Computed values

With RPBE, we obtain for diffusion of the Co self-interstitial along the Σ11 (113)[1-10] symmetric tilt grain boundary in fluorite CoSi2 (remark: not checked against measurements) a segregation energy referenced to the identical defect in bulk CoSi2 (negative values favor segregation) of 0.06 eV.

With rev-vdW-DF2, we obtain for diffusion of the Co vacancy along the coincidence interface of Si-terminated CoSi2(111) with two sheets of graphene (matched at 3:7 surface cells, rotated by 10.9°, graphene strained by 0.1% and 0.1%) (remark: the same calculation in r2SCAN missed its lab check; an idealized interface) a segregation energy referenced to the identical defect in bulk CoSi2 (negative values favor segregation) of -0.29 eV.